Calculated properties

When Ba on Hf's site next to W on Hf's site in monoclinic HfO2 [P21/c] (charge +1, spin 1/2, about C1 symmetry, nucleus: Ba with 8 O at 2.41 to 3.27 Å, part of the defect, 4.43 Å from the atom with the most spin) is calculated with PBEsol on HSE06 geometries (remark: a lower, rearranged state exists; the isotropic part lacks core polarization), the isotropic ¹³⁷Ba hyperfine coupling a is 72.7 MHz and the anisotropic ¹³⁷Ba hyperfine parameter b (A∥ = a + 2b) is 32.0 MHz.